Formula & Space group & Method & Average volume per atom [Å³ per atom] \\
\hline
Hf2MoGe2 & P4/mbm & HSE06 hybrid DFT & 17.3 \\